| Compound | Symmetry | Case | Functional | Remark | Result |
|---|---|---|---|---|---|
| RhLiS2 | R-3m | - | r2SCAN | - | net magnetization 0.00 Bohr magnetons per atom |
| LiCaN | Pnma | - | r2SCAN | - | V/N 14.1 Å³/atom |
| Be2Ge2As3P | C2 | - | r2SCAN | - | mass density 4.54 g cm⁻³; decomposition energy ΔE_d (compound minus competing phases) 3 meV per atom; cohesion energy 3.68 eV atom⁻¹ |
| ZnPtSc (001) surface | Cmcm | - | r2SCAN | - | specific surface energy 1.52 J/m^2 |
| WSc6O12 | R-3 | - | r2SCAN | - | G-modulus 83 GPa; elastic modulus 217 GPa |
| LaI2Br | Cmcm | - | HSE06+D3 | - | ΔE_f -1.92 eV atom⁻¹ |
| Bi3PbIn4 | I4/mcm | - | r2SCAN | - | ΔE_f 0.03 eV atom⁻¹ |
| Bi3In3Y10 (10-10) surface | P-62m | - | r2SCAN+rVV10 | - | work function Φ 4.08 eV |
| silver tellurite | P21/c | - | HSEsol | - | net magnetization 0.00 Bohr magnetons per atom |
| Ce3SbTe2 | Immm | - | r2SCAN+rVV10 | - | calculated electronic band gap 0.00 eV |
| Pt2Ge3 | Pnma | (001) surface | r2SCAN | - | specific surface energy 1.10 J/m^2 |
| Pd4As3Se5 | R3 | - | phonons alone in r2SCAN, at 300 K | - | conduction-electron mean free path at room temperature calculated with r2SCAN plus any correction for spin-orbit interaction 6.4 nm; phonon-limited electrical resistivity at room temperature (r2SCAN, including any spin-orbit correction) 50.39 μΩ·cm |
| calcium orthogermanate | Imma | - | HSE06 | - | calculated minimum vertical gap between the valence and conduction bands 4.91 eV |
| NpCd3O6 | R-3 | - | r2SCAN | the magnetic order is undecided | net magnetization 0.00 Bohr magnetons per atom |
| AlInCdSe4 | I-4 | - | r2SCANh | - | net magnetization 0.00 Bohr magnetons per atom |
| Zn3In2Te6 | C2 | - | r2SCAN | - | V/N 32.3 Å³/atom |